First-principles data

HgAlSCl (P3m1) was studied in DFT-PBEsol (remark: doubtful: it relaxed to a cell whose proportions differ from the given one's by over 8%), where its lowest zone-center optical phonon frequency (negative if imaginary) equals 18.74 cm-1. Within PET-OMat-S (machine-learned potential), hexagonal Al3Cu2NiY3 (P-62m) is found to have a lowest zone-center optical phonon frequency (negative if imaginary) of 99.47 cm-1. hexagonal Ni3Mo (P63/mmc) was studied in DFT-PBEsol, where its lowest zone-center optical phonon frequency (negative if imaginary) equals 130.3 cm-1. tetragonal MoW2Ta3 (P4/mmm) was studied in MACE-MPA-0 (machine-learned potential), where its lowest zone-center optical phonon frequency (negative if imaginary) equals 70.63 cm-1. orthorhombic In2CuLa (Cmcm) was studied in DFT-PBEsol, where its lowest zone-center optical phonon frequency (negative if imaginary) equals 62.45 cm-1. Within DFT-PBEsol, trigonal La2Sr (P-3m1) is found to have a lowest zone-center optical phonon frequency (negative if imaginary) of 37.78 cm-1. Ti5Ru (P63/mmc) was studied in PET-OMat-S (machine-learned potential), where its lowest zone-center optical phonon frequency (negative if imaginary) equals 108.8 cm-1. Within DFT-PBEsol, tetragonal TaNa3S4 (I-42m) is found to have a lowest zone-center optical phonon frequency (negative if imaginary) of 52.72 cm-1. tetragonal VHf4C5 (I4/mmm) was studied in DFT-PBEsol, where its lowest zone-center optical phonon frequency (negative if imaginary) equals 94.22 cm-1. Within DFT-PBEsol, monoclinic Sn2Ag4Ba3 (C2/m) is found to have a lowest zone-center optical phonon frequency (negative if imaginary) of 33.36 cm-1. cubic Sn2Sc6O (Fm-3m) was studied in DFT-PBEsol, where its lowest zone-center optical phonon frequency (negative if imaginary) equals 101.7 cm-1. Within DFT-PBEsol, monoclinic Al2Pt8Rh (C2/m) is found to have a lowest zone-center optical phonon frequency (negative if imaginary) of 70.31 cm-1.